{"formula": "trigonal Ga4AlInAs6", "sg": "P3m1, #156", "xc": "DFT-LDA", "remark": "doubtful: it includes the strain energy of another functional's geometry", "mixing energy relative to InGa5As6 and InAl5As6 in the P3m1 structure [meV per atom]": 0.400}